{"formula": "copper", "sg": "Fm-3m, No. 225", "case": "foreign W atom on the (111) crystal face, tungsten coverage of one atom per 7.6 Å of step, on unreconstructed vicinal (332) with terraces of width 11.7 Å and close-packed B steps exposing triangular microfacets", "xc": "RPBE on rescaled PBEsol geometries", "remark": "not checked against measurements", "binding energy to the step (from its best terrace site to its best step site, positive if it gathers at steps) [eV]": 0.55, "change in the step energy per length (on moving the W from the terrace to the step) [meV/Å]": -70, "log10 of the ratio of its best step site's occupancy to its best terrace site's (dilute Boltzmann estimate at 25 °C)": 9.3, "log10 of the ratio of its best step site's occupancy to its best terrace site's (dilute Boltzmann estimate at 200 °C)": 5.9, "log10 of the ratio of its best step site's occupancy to its best terrace site's (dilute Boltzmann estimate at 400 °C)": 4.1}
{"formula": "Ru", "sg": "P63/mmc", "case": "adsorbed atomic O on the (0001) surface, unreconstructed, with the A step (close-packed, with a square microfacet), on the vicinal (01-19) surface with terraces 10.5 Å wide on average, between A and B steps in turn, one O per 8.1 Å of step", "xc": "RPBE on rescaled PBEsol geometries", "remark": "not checked against measurements; the binding is too near zero to tell its sign", "binding energy to the step (from its best terrace site to its best step site, positive if it gathers at steps) [eV]": 0.03, "change in the step energy per length (on moving the O from the terrace to the step) [meV/Å]": -4, "log10 of the ratio of its best step site's occupancy to its best terrace site's (dilute Boltzmann estimate at 25 °C)": 0.5, "log10 of the ratio of its best step site's occupancy to its best terrace site's (dilute Boltzmann estimate at 200 °C)": 0.3, "log10 of the ratio of its best step site's occupancy to its best terrace site's (dilute Boltzmann estimate at 400 °C)": 0.2}